Formula & Symmetry & Case & Functional & Remark & Result \\
\hline
gaseous SbCl2(NHtBu) & - & name: (tert-butylamido)dichloroantimony & ωB97M-V//ωB97X-D3(BJ) & the ion is at best metastable & ΔE$_{relax}$ (cation, neutral geometry → cation geometry) -0.64 eV \\
fluorinated monoclinic HfO$_{2}$($\bar{1}$11) with a surface F density of 18.3 × 10¹⁴ cm⁻² & - & O atom (bonded to C, and to Hf of the surface) of intact adsorbed CoCp(CO)2, coverage 0.76 × 10¹⁴ cm⁻² & r2SCAN ΔSCF on r2SCAN+rVV10 geometries & its lab check passed, but had no case like this; the surface is metastable, as it has a lower form; a bond of the surface opens & O 1s core ionization energy (relative to the vacuum level of the surface with no adsorbate, calibrated using one experimental peak) 539.61 eV; O 1s chemical shift referenced to the substrate's own O 1s line 1.78 eV; initial-state component of the O 1s binding energy shift with respect to the substrate line 1.20 eV; relaxation contribution to the O 1s chemical shift with respect to the substrate peak 0.58 eV \\
bare (110) face of RuAl & - & surface Al atom (bonded to 6 Ru and 2 Al, and to C and Pt of the adsorbate; 0.2 Å above the adsorbate-free surface's top heavy atom) beside intact adsorbed Pt(MeCp)Me3, coverage 1.00 × 10¹⁴ cm⁻² & r2SCAN ΔSCF on r2SCAN+rVV10 geometries & its lab check passed, but had no case like this; partly dissociated, with a bond stretched by over 18%; at best metastable, as a reacted form is lower & Al 2p3/2 chemical shift referenced to the substrate's own Al 2p3/2 line 0.87 eV; initial-state component of the Al 2p3/2 binding energy shift with respect to the substrate line 0.94 eV; relaxation contribution to the Al 2p3/2 chemical shift with respect to the substrate peak -0.07 eV \\
HfO$_{2}$ on Si(001) with a nitrided SiO$_{2}$ interfacial layer & - & mean line of the regular Hf atoms inside the amorphous HfO2 in a stack & PBEsol on HSE06 geometries & one small model of the interface; the frozen core made Hf's shifts 21% too large in test molecules & 1σ site-to-site variation in initial-state ΔBE(Hf 4f) 0.24 eV \\
cubic Sc2O3 & Ia-3 & Al on Sc's site next to F on O's site, in its lowest form at each charge & DFT (r2SCAN) & not checked against measurements & relaxation volume for q = +1, E$_{F}$ at the VBM -6.7 Å3; charge-state +1 relaxation volume, Fermi level pinned to the conduction band edge -5.4 Å3; min. slope of formation energy vs. (001) biaxial tensile strain across orientational variants of the defect, q = +1, E$_{F}$ = VBM 63 meV/%; largest (most positive) strain derivative of the formation energy among defect orientations, (001) biaxial tension, charge state +1, Fermi level at the valence band maximum 99 meV/%; dE_f/dε for uniaxial stress ∥ [110] (ε > 0 in tension, q = +1, E$_{F}$ = E$_{VBM}$, min. over orientations) 12 meV/%; maximum strain derivative of the defect formation energy over orientations, uniaxial tension along [110], charge state +1, Fermi level at the VBM 58 meV/% \\
Pb on W's site in free-standing monolayer 2H-WSe2 & - & - & r2SCAN+rVV10 & not checked against measurements & E$_{f}$ (q = 0, fcc Pb and bcc W references) 5.20 eV \\
surface reaction Al(CH$_{3}$)$_{2}$Cl$_{2}$* + ZrCl$_{3}$* → Zr(CH$_{3}$)Cl$_{3}$* + Al(CH$_{3}$)Cl$_{2}$* on Al-terminated D0_23-ZrAl$_{3}$(110) & - & - & harmonic transition-state theory on optB88-vdW//rev-vdW-DF2 & the same calculation in rev-vdW-DF2 missed its lab check on barriers; the saddle is only one stage's, and another may be higher; DFT didn't follow the whole path & log10 of the forward rate coefficient in s⁻¹ per surface site at 200 °C, for unit coverages of the reactants 4.9; log10 of the forward rate coefficient in s⁻¹ per surface site at 300 °C, for unit coverages of the reactants 6.1; log10 of the forward rate coefficient in s⁻¹ per surface site at 400 °C, for unit coverages of the reactants 7.0; log10 of the reverse rate constant in s⁻¹ at 300 °C, per site at unit coverages 0.6 \\
tetragonal IrO$_{2}$ (iridium dioxide) & P4$_{2}$/mnm & bound S–vacancy pair, with the vacancy on the Ir site,, sulfur absorbed from gaseous S$_{2}$ at a site bordered by 3 O, counting the cost of creating the vacancy by moving one Ir to its elemental phase & RPBE on rescaled r2SCAN geometries & not checked against measurements & E$_{sol}$ (no ZPE) 2.09 eV; zero-point-corrected dissolution energy (zero-point term from r²SCAN) 2.15 eV \\
SiH$_{3}$Cl* ⟶ SiH$_{3}$* + Cl* on a 4.0 nm⁻² Cp-precovered, Si-terminated CoSi$_{2}$(111) surface & - & surface cell area 1.49 nm² & optB88-vdW//rev-vdW-DF2 & the same calculation in rev-vdW-DF2 missed its lab check on clean surfaces' barriers; the layer has a lower arrangement that the search missed; a structure isn't fully relaxed; a lower path, on which other bonds change too, may exist; the barrier may be too low, as DFT didn't follow the whole path & intrinsic activation energy of the surface step, from the adsorbed reactant 1.71 eV; apparent activation energy relative to the gas-phase reactant 1.22 eV \\
amorphous multicomponent oxide with In, Ga and Zn cations in a mole ratio of 4:1:1 & - & O atom (bonded to 1 In, 1 Ga and 2 Zn; 2.69 Å from the defect) at an O vacancy holding one H (charge +1; as H on metal; the missing O was bonded to 2 In, 1 Ga and 1 Zn; nearest metals Ga at 1.9 Å, In at 2.3 Å, Zn at 2.5 Å, In at 2.7 Å and In at 3.9 Å) & DFT (r2SCAN) & not checked against measurements; a learned potential made the glass; without the cell's charged background, about 0.2 eV higher per unit of positive charge; with the core hole its sign may differ & initial-state O 1s core-level binding energy shift relative to the O average in the defect-free film 0.55 eV; O 1s BE shift (initial state only, same atom, defective minus pristine) 0.28 eV \\
clean amorphous InGaZnO$_{4}$ surface & - & reaction SiCl4 → SiCl3* + Cl* (dissociative adsorption), 1.16 nm² supercell & transition-state theory on rev-vdW-DF2//r2SCAN+rVV10 & r2SCAN+rVV10 missed its lab check on barriers; one patch of a glass that a learned potential made & log10 of the first-order rate constant in s⁻¹ for barrier crossing from the adsorbed state at 100 °C 8.9; log10 of the first-order rate constant in s⁻¹ for barrier crossing from the adsorbed state at 200 °C 9.6; log10 of the first-order rate constant in s⁻¹ for barrier crossing from the adsorbed state at 300 °C 10.1; log10 of the first-order rate constant in s⁻¹ for barrier crossing from the adsorbed state at 400 °C 10.4 \\
Si-substituted R3m InGaZnO$_{4}$ (Zn-site fraction 4%, dopant density 4.9×10²⁰ cm⁻³) & - & crystalline, separate Ga and Zn layers, periodic dopants (q = 0, site sym. m), undoped r2SCAN cell, w/o SOC & TASK on r2SCAN geometries & not checked against measurements & Fermi energy measured from the bottom of the conduction band for rigid filling of the undoped host bands with as many electrons 1.051 eV; DOS at the Fermi level in the rigid-band approximation (undoped host, same electron density) 1.7e+21 per eV per cm³ \\
luzonite-type Ga$_{0.75}$Al$_{0.25}$As & - & B substitutional on As (B$_\text{As}$), alloy with ordered site occupancies & r2SCAN with HSE06 band edges & a further charge may be stable & maximum stable charge state 0.00 e; lowest stable net charge -2 e \\
rhombohedral perovskite lanthanum aluminum oxide & - & Si–vacancy complex (Si$_\text{Al}$–v$_\text{O}$), lowest formation energy configuration for each q & hybrid DFT (HSE06) & rough, as the host's stress is far from linear; the pair may not be bound; not checked against measurements & min eig(P$_{ij}$), elastic dipole tensor, q = +3, E$_{F}$ − E$_{VBM}$ = 0 (positive for expansion) -3.2 eV; intermediate principal value of the elastic dipole tensor (positive = expansive) for charge state +3, Fermi level at the VBM -1.9 eV; highest elastic dipole principal value for the defect with charge +3, Fermi level at the top of the valence band (expansion positive) 1.2 eV \\
bare (111) face of Cu$_{2}$O & - & C atom (in C4H10Al; bonded to 3 H and C, and to Cu of the surface; one of 2 alike) of reacted AlEt3 (split into C4H10Al (on Cu and O) and C2H5O (with O from the slab, with no bond to the surface)), coverage 0.81 × 10¹⁴ cm⁻² & r2SCAN ΔSCF on r2SCAN+rVV10 geometries & not checked against measurements; another termination may be more stable; the surface is metastable, as it has a lower form; other products may be lower & C 1s core-level shift with respect to C bound to 3 H and one C in gas-phase triethylaluminum -0.05 eV; C 1s initial-state shift with respect to C bound to 3 H and C in the gas-phase AlEt3 molecule 2.19 eV; final-state component of the C 1s core-level shift (CLS) vs. C bonded to 3 H and C in gas-phase triethylaluminum -2.24 eV \\
Rh & Fm-3m & solute In on the (111) surface, unreconstructed, with the B step (close-packed, with a triangular microfacet), on the vicinal (332) surface with terraces 12.3 Å wide, one In per 8.0 Å of step, with In as an adatom on the terrace, in an hcp hollow & DFT (PBEsol) & - & z − z(unrelaxed terrace) 2.14 Å; minimum In-Rh distance 2.70 Å \\
hexagonal VN (vanadium mononitride) & P$\bar{6}$m2 & Fe diffusion by exchange with a vacancy, occupying the N lattice site, associated with a missing N atom & PBEsol on r2SCAN geometries & the same calculation in r2SCAN missed its lab check; an upper bound & Q at fixed vacancy concentration 1.87 eV \\
aqueous-phase Si-N cleavage by HF + H$_{3}$PO$_{4}$ in Si(NHSiH$_{3}$)(NH$_{2}$)$_{2}$-NHSiH$_{3}$ (SiN cluster model) & - & reactants plus 3 explicit H2O, preformed etchant complex conc. 1 M, associative mechanism & LC-ωPBE-D3(BJ)/SMD//B3LYP-D4 & this method missed its lab check & Int3 adduct free energy vs. free reactants (25 °C) -95.4 kJ mol⁻¹; G(TS4) − G(separated reactants) for Si-N cleavage at 25 °C -69.7 kJ mol⁻¹; free energy of the product complex with respect to the isolated reactants at 25 °C -111.5 kJ mol⁻¹ \\
wurtzite AlN & P63mc & Li on Al's site next to Y on Al's site, charge -1, spin 1/2, about Cs symmetry, nucleus: N with 2 Al at 1.84 Å, 1 Y at 2.16 Å and 1 Li at 2.18 Å, with the most spin & DD-PBE0 on HSE06 geometries & - & ¹⁴N Fermi contact hyperfine constant 25.2 MHz; ¹⁴N anisotropic hyperfine constant b (A∥ = a + 2b) 32.9 MHz; quadrupolar coupling constant C$_{Q}$ for nitrogen-14 5.82 MHz; atomic spin population (Voronoi partitioning) 0.715 electrons \\
SiH$_{3}$SiHSiH$_{3}$(ads) on NbSi$_{2}$(10$\bar{1}$2) with Si termination and a precoverage of 13.7 Si/nm² & - & surface cell area 1.53 nm² & rev-vdW-DF2 & this method missed its lab check on clean surfaces; the layer has a lower arrangement that the search missed & formation energy referenced to gas-phase SiH$_{4}$ and H$_{2}$ -0.96 eV \\
diamond (Fd-3m) with 0.781% of the C atoms replaced by As (1.4×10²¹ cm⁻³) & - & non-SOC calculation, ordered array of neutral impurities, host at its undoped r2SCAN lattice constants & LAK on r2SCAN geometries & not checked against measurements & E$_{F}$ relative to the CB edge 0.268 eV \\
amorphous Ga-Zn-O with Ga:Zn = 1:1 & - & Ga atom (bonded to 4 O; 3.35 Å from the defect) at interstitial H (charge +1; as a hydroxyl; nearest metals Zn at 2.3 Å, Ga at 2.6 Å, Ga at 2.6 Å, Zn at 2.6 Å and Zn at 2.7 Å) & LAK on r2SCAN geometries & such values missed their lab check; a learned potential made the glass & ⁷¹Ga C_Q 12.5 MHz \\
unsupported 6-cation-layer (001) slab cleaved from ferroelectric o-Hf$_{0.5}$Zr$_{0.5}$O$_{2}$ (Pca21) & - & after uptake of 1 HF on each of the two surfaces of a 26 Å² cell, polar axis [001], Hf and Zr occupying alternate planes, face polarity assigned from the original cut & PBEsol on r2SCAN+rVV10 geometries & not checked against measurements; the film left that phase as it relaxed, and what it became depends on the search; rough, as the bare film leaves this phase & [E(slab + n HF) − E(bare slab) − n E(HF)]/n -2.247 eV \\
gaseous Co2(CO)8 & - & name: dicobalt octacarbonyl & G0W0@ωB97X-D3(BJ)//ωB97X-D3(BJ) & not checked against measurements & BE of occupied level 1 (levels counted from the highest, degeneracies grouped) 7.8 eV; BE of occupied level 2 (levels counted from the highest, degeneracies grouped) 8.2 eV; BE of occupied level 3 (levels counted from the highest, degeneracies grouped) 8.6 eV; BE of occupied level 4 (levels counted from the highest, degeneracies grouped) 9.5 eV; BE of occupied level 5 (levels counted from the highest, degeneracies grouped) 9.8 eV; BE of occupied level 6 (levels counted from the highest, degeneracies grouped) 10.0 eV \\